Computed values

hcp-Ru Σ7 (0001) twist GB with N at the boundary, solute coverage 0.75 atoms/nm²; DFT (r2SCAN) (remark: this method missed its lab check); segregation energy from its most stable site in bulk Ru (negative if bound) (most stable site) -1.51 eV